DFT results

Compound	Functional	ΔEc (Si₀.₈₁₂₅Ge₀.₁₈₇₅ relative to Si₀.₆₂₅Ge₀.₃₇₅) [eV]	ΔEv (Si₀.₆₂₅Ge₀.₃₇₅ relative to Si₀.₈₁₂₅Ge₀.₁₈₇₅) [eV]	Computed energy gap of Si₀.₆₂₅Ge₀.₃₇₅ [eV]	Computed energy gap of Si₀.₈₁₂₅Ge₀.₁₈₇₅ [eV]
junction between SiGe (37.5% Ge) and SiGe (18.75% Ge) (substrate: Si(001))	HSE06+SOC	-0.0697	0.194	0.856	0.980